First-principles data

Crystal & Symmetry & Case & Theory & Result \\
\hline
ordered Cs$_{0.5}$Rb$_{0.5}$Br & P4/mmm & superlattice period 1 + 1 & DFT-r2SCAN & D$_{calc}$ 4.155 g/cm3; mean nearest-neighbour distance 3.636 Å; length of lattice vector a 4.223 Å; lattice parameter c 8.476 Å; average distance from Cs to its 8 nearest neighbors 3.714 Å; average distance from Rb to its 8 nearest neighbors 3.610 Å \\
YFeNi$_3$Pt & P-6m2 & - & LDA (VWN) & net magnetization 0.61 Bohr magnetons per atom \\